an optimally tuned hybrid (PBE-based) gives Li2SrTiO4 (I-42m) a tuned share of exact exchange at short range of 26.2 % and a spread of the Wannier function that it's tuned on of 1.21 Å².